When the splitting of an adsorbed N$_{2}$ molecule into 2 N adatoms on Mo(110) is calculated with harmonic transition-state theory on optB88-vdW//rev-vdW-DF2 (remark: the same calculation in rev-vdW-DF2 missed its lab check on barriers), the log10 of the forward rate constant in s⁻¹ (200 °C) is 7.9, the log10 of the forward rate constant in s⁻¹ (300 °C) is 8.9, the log10 of the forward rate constant in s⁻¹ (400 °C) is 9.6, the log10 of the backward rate constant in s⁻¹ (300 °C, per site at unit coverages) is -9.3 and the log10 of the reaction probability per collision from the gas (300 °C) is 0.0.
We ran harmonic transition-state theory on optB88-vdW//rev-vdW-DF2 on the reaction C2H4* → CH2CH* + H* on Ru(10-11) (remark: the same calculation in rev-vdW-DF2 missed its lab check on barriers) and found that its log10 of the forward rate constant in s⁻¹ (200 °C) is 9.8, its log10 of the forward rate constant in s⁻¹ (300 °C) is 10.3, its log10 of the forward rate constant in s⁻¹ (400 °C) is 10.7, its log10 of the backward rate constant in s⁻¹ (300 °C, per site at unit coverages) is 7.4 and its log10 of the reaction probability per collision from the gas (300 °C) is 0.0.